compound, symmetry, system, functional, result
CoInSi, P21/m, +3% biaxial strain in the (010) plane, HISS, "near-Fermi-level density of states (DOS, window half-width ≈ 0.2 eV) 0.382 states/eV per atom; energy relative to the unstrained structure 17.49 meV per atom; direction-averaged in-plane stress σip (positive for tension) 5.914 GPa"
V₆Pd₂CuAu, Amm2, -, rev-vdW-DF2, "near-Fermi-level density of states (DOS, window half-width ≈ 0.2 eV) 0.858 states/eV per atom"
MgCdPt2In2, P-4m2, -, r2SCAN+SOC, "near-Fermi-level density of states (DOS, window half-width ≈ 0.2 eV) 0.405 states/eV per atom"
Li₇TaO₆, R3, -, r2SCAN+SOC, average volume per atom 9.1 Å³/atom